First-principles data

Crystal  System  Method  Remark  C_Q(¹⁷O) [MHz]
amorphous InGaZnO4  O atom (bonded to 1 In and 3 Zn; 2.91 Å from the defect) at interstitial H (charge -1; as H on metal; nearest metals Zn at 1.6 Å, Ga at 1.9 Å, Zn at 2.7 Å, Zn at 3.0 Å and Zn at 3.6 Å)  HSE06 on r2SCAN geometries  such values missed their lab check; a learned potential made the glass; usually not the lowest form at this charge  3.43